First-principles data

SiMe3(NHSiMe3) adsorbed on bare monoclinic WO3(001) (coverage 0.92 per nm², reacted: split into Si2C5H16N (on O) and CH3O (with O from the surface, unbound), 1 Si-C bond opened) was studied in rev-vdW-DF2//r²SCAN+rVV10 (remark: not checked against measurements; electrons probably enter the slab's conduction band, so it's sensitive to the cell and method; other products may be lower), where its reactive adsorption energy from the gas (negative if exothermic) equals -1.42 eV. Within r²SCAN+rVV10, an unsupported (111) nanosheet comprising 5 cationic layers of orthorhombic Pca21-ZrO₂ (polar axis c, with 3 H2O taken up on each face per 46 Å² cell) (remark: not checked against measurements) is found to have a mean bond length of OH bound to 2 cations (at the polarization's negative face) of 2.13 Å, a mean Bader charge of OH bound to 2 cations (at the polarization's negative face) of -0.69 e, a mean bond length of H2O bound to 1 cation (at the polarization's negative face) of 2.34 Å and a mean Bader charge of H2O bound to 1 cation (at the polarization's negative face) of 0.02 e. Within LC-ωPBE-D3(BJ)/SMD//B3LYP-D4, the aqueous cleavage of the Si-O bond of Si(OH)2-O in the ring Si(OH)2O(SiH2O) (a cluster model of strained SiO2) by water (3 further explicit waters, in pure water, associative path) (remark: this method missed its lab check) is found to have a Gibbs energy of the reactant complex relative to the separated reactants (25 °C) of 9.0 kJ/mol, a Gibbs energy of the first transition state relative to the separated reactants (Si-O forms, 25 °C) of 23.9 kJ/mol, a Gibbs energy of the first intermediate relative to the separated reactants (adduct, 25 °C) of 1.5 kJ/mol, a Gibbs energy of the second intermediate relative to the separated reactants (adduct, 25 °C) of 18.2 kJ/mol, a Gibbs energy of the third transition state relative to the separated reactants (Si-O breaks, 25 °C) of 32.4 kJ/mol and a Gibbs energy of the product complex relative to the separated reactants (25 °C) of -84.8 kJ/mol. Within optB88-vdW//rev-vdW-DF2, IrB (Cmcm) (remark: not checked against measurements) is found to have a harmonic enthalpy of formation at 298 K of -0.211 eV/atom. Within r2SCAN, the B–vacancy pair in diamond cubic Si (Fd3̄m) (in its lowest form at each charge) is found to have a relaxation volume (charge +1, Fermi level at the valence band top) of -16.8 Å³, a relaxation volume (charge +1, Fermi level at the conduction band bottom) of -19.7 Å³, a slope of the formation energy with tensile biaxial strain in the (001) plane (charge +1, Fermi level at the valence band top) of 129 meV/%, a slope of the formation energy with tensile strain under uniaxial stress along [110] (charge +1, Fermi level at the valence band top, minimum over orientations) of 14 meV/% and a slope of the formation energy with tensile strain under uniaxial stress along [110] (charge +1, Fermi level at the valence band top, maximum over orientations) of 107 meV/%. Within r²SCAN+rVV10, a supported Ti_6 cluster on bare α-Al₂O₃(0001) (lowest form found, unreacted with the surface) (remark: this method missed its lab check; the program warned about an electronic state) is found to have a binding energy per atom against isolated adatoms (positive if bound) of 0.65 eV, an energy to detach one atom as an isolated adatom of 0.90 eV, an energy per atom relative to the bulk metal of 0.85 eV, a binding energy per atom against free atoms (positive if bound) of 4.02 eV, an energy to split into adsorbed clusters of 4 and 2 atoms of 1.03 eV and an energy to split into adsorbed clusters of 3 and 3 atoms of 0.71 eV. A complex of O-site C and O-site Cl in monoclinic Ga₂O₃ (charge +1, on the O site with 3 Ga at 1.84 to 1.94 Å, atom: C with 1 O at 1.61 Å and 3 Ga at 1.94 to 1.95 Å, part of the defect) was studied in r²SCAN ΔSCF (remark: such values missed their lab check; less sure, as charge may have moved towards the hole), where its core-level C 1s binding-energy shift (relative to interstitial C at charge +4) equals -7.80 eV and its final-state (screening) part of the C 1s shift (relative to interstitial C at charge +4) equals -0.91 eV. Within r²SCAN+rVV10, wurtzite GaN alloyed with Mg and Ti at 12.5% and 12.5% of the cation sites, respectively (stress-free, one quasi-random Ga36Mg6Ti6N48 cell) (remark: not checked against measurements) is found to have a static permittivity perpendicular to c (at fixed strain) of 10.52 and a static permittivity along c (at fixed strain) of 12.26. A surface W atom (bonded to 10 W, and to 2 F of the adsorbate; 0.1 Å above the adsorbate-free surface's top heavy atom) beside reacted NF3 (split into N (on W) and 3 × F (on W)) on bare W(110) (coverage 0.88 per nm²) was studied in r²SCAN+rVV10 (remark: other products may be lower), where its shortest bond length W-W equals 2.64 Å, its longest bond length W-W equals 3.29 Å, its shortest bond length W-F (to the adsorbate) equals 2.10 Å and its longest bond length W-F (to the adsorbate) equals 2.26 Å. Within PBE0-D3(BJ)//ωB97X-D3(BJ), the electron-induced heterolytic cleavage TeHF → TeH⁺ + F⁻ in the gas phase (remark: not checked against measurements) is found to have a thermochemical threshold energy at 0 K of 9.12 eV. O-site C in A-La₂O₃ (in its lowest form at each charge) was studied in HSE06 (remark: not checked against measurements), where its relaxation volume (charge -1, Fermi level at the valence band top) equals 8.9 Å³ and its relaxation volume (charge -1, Fermi level at the conduction band bottom) equals 8.0 Å³. the gas-phase dissociation SiH3(iPr-amd) → SiH2(iPr-amd) + H (iPr-amd: N,N'-diisopropylacetamidinato) was studied in B2GP-PLYP-D3(BJ)//ωB97X-D3(BJ) (remark: not checked against measurements), where its bond dissociation energy at 0 K equals 3.67 eV. Within ωB97X-D3(BJ), gaseous GeH(OH)⁻ (doublet, anion of: hydrido(hydroxo)germanium) is found to have a harmonic wavenumber (mode 1 of 6 in ascending order) of 275 cm-1, a harmonic wavenumber (mode 2 of 6 in ascending order) of 535 cm-1, a harmonic wavenumber (mode 3 of 6 in ascending order) of 679 cm-1, a harmonic wavenumber (mode 4 of 6 in ascending order) of 882 cm-1, a harmonic wavenumber (mode 5 of 6 in ascending order) of 1675 cm-1 and a harmonic wavenumber (mode 6 of 6 in ascending order) of 3913 cm-1. The reaction 2 Sb (top layer) → Sb2(g) + a dimer vacancy (desorption of a group V dimer) at the two atoms of one dimer (bare Sb and bare Sb) on clean Si(001)-2×1 (2.36 nm² cell) was studied in HSE06-D3(BJ)//r²SCAN+rVV10 (remark: not checked against measurements; its electronic state is in doubt), where its reaction energy (to the separated products) equals 6.42 eV. Within HSE06, P substituting for S in free-standing monolayer 1T-HfS₂ (remark: such sites, shapes and spins missed their lab check) is found to have a net spin moment (charge 0) of 1 μB, a distance from the P atom to its nearest neighbour, Hf (charge 0) of 2.59 Å, a Bader charge of the P atom (charge 0) of -1.00 e, a net spin moment (charge -1) of 0.0 μB, a distance from the P atom to its nearest neighbour, Hf (charge -1) of 2.51 Å and a Bader charge of the P atom (charge -1) of -1.31 e. Within transition-state theory on rev-vdW-DF2//r²SCAN+rVV10, the reaction Ru(tmm)(CO)3 → Ru(CO)3* + tmm* (Ru(tmm)(CO)3 = tricarbonyl(trimethylenemethane)ruthenium) at a full inhibitor layer of benzenethiol (bound by PhSH → C6H5S* + ½ H2; 5.4 per nm²) on Cu (111), bare (1.48 nm² cell, gas at 10 Pa) (remark: not checked against measurements; a surface atom is drawn up, over an unknown barrier; from a constrained structure, not a true saddle; its electronic state is in doubt; the final products' energy is unknown; with estimated vibrations) is found to have a log10 of the net rate per site in s⁻¹, ignoring competing reactions (150 °C) of -38.1, a log10 of the net rate per site in s⁻¹, ignoring competing reactions (250 °C) of -30.9 and a log10 of the net rate per site in s⁻¹, ignoring competing reactions (350 °C) of -26.0.